| formula | symmetry | method | remark | εs |
|---|---|---|---|---|
| HfNiSi | F-43m | PBEsol | doubtful | 24.2 |
| CaO3Pt | P6322 | PBEsol | - | 10.1 |
| Lu4O3S5 | Cm | PBEsol | - | 15.0 |
| N2OTi2 | Cmc21 | r2SCAN | - | 11.3 |
| Mg2AlGa3O8 | Cm | r2SCAN | - | 9.6 |
| AuBiRb2 | Cmcm | r2SCAN+D3(BJ)-ATM | doubtful | 12.2 |
| GaAl4P4As | Cm | PBEsol | - | 11.2 |
| CoSiV | F-43m | PBEsol | doubtful | 42.7 |